Calculations on hexagonal BaGa4Mg (space group P6/mmm) with r²SCAN yield a mean Bader charge (Ba) of 1.17 e, a mean Bader charge (Mg) of 1.52 e and a mean Bader charge (Ga) of -0.67 e. With r²SCAN+U, we obtain for orthorhombic CeAl2CmO6 (space group Imm2) a mean Bader charge (Ce) of 2.13 e, a mean Bader charge (Al) of 2.59 e, a mean Bader charge (Cm) of 2.12 e and a mean Bader charge (O) of -1.57 e.